HSE06 hybrid DFT predicts that Sr4Al6O12S [I-43m] has a theoretical band gap of 4.45 eV. HSE06 hybrid DFT gives Y3BiRu4O14 [R-3m] a theoretical band gap of 1.50 eV. HSE06 hybrid DFT predicts that Rb2VAs2 [Ibam] has a theoretical band gap of 0.82 eV. HSE06 hybrid DFT predicts that AgNi3(HPO4)2(PO4) [C2/c] has a theoretical band gap of 4.71 eV. HSE06 hybrid DFT predicts that Ba3Er2O5Cl2 [I4/mmm] (remark: 4f levels left out) has a theoretical band gap of 5.22 eV. HSE06 hybrid DFT predicts that Ce4PaO10 [I4/m] has a theoretical band gap of 0.25 eV. HSE06 hybrid DFT gives Ca3BiP [C2/m] a theoretical band gap of 1.19 eV. HSE06 hybrid DFT gives CuTeSe [P2_13] a theoretical band gap of 0.00 eV. Experimentally, CuTeSe (phase not stated) has a band gap of 0 eV (a metal, no gap). r2SCAN meta-GGA predicts that Y2Pt9In [P4/mmm] has a theoretical band gap of 0.00 eV. r2SCAN meta-GGA predicts that Sr2Pd3AuZn4 [P-4m2] has a theoretical band gap of 0.00 eV. HSE06 hybrid DFT predicts that Ce3NdSm4N8 [R-3m] (remark: 4f levels left out) has a theoretical band gap of 0.00 eV. HSE06 hybrid DFT gives RbNp2SbS8 [Cm] a theoretical band gap of 1.94 eV.